VFe2Be [Fm-3m] by LDA => density of states within about 0.2 eV of the Fermi level 0.929 states/eV per atom, mean Fermi velocity 2.384 10⁵ m/s, spin polarisation near the Fermi level -40.41 %, largest spin moment on one atom 0.379 μB
ZnGeO2 [P4mm] by rev-vdW-DF2 (remark: without LO-TO splitting) => highest zone-center phonon 561 cm⁻¹
palladium thiophosphate [P-3m1], +3% uniaxial strain along [1-100] by PBE+D3(BJ) => lattice constant a 6.934 Å, lattice constant c 7.189 Å, density 3.602 g/cm³, mean distance to the nearest neighbour 2.112 Å, shortest distance from P to its first shell of neighbours 1.915 Å, longest distance from P to its first shell of neighbours 2.126 Å; vs measured: unstrained Pd3P2S8 (trigonal, P-3m1): a = 6.836, c = 7.239 Å (single crystal)
In3BN4 [P3m1] by PBEsol (remark: doubtful: the gap is so narrow that the bands may be crossed or inverted) => calculated smallest direct gap 0.127 eV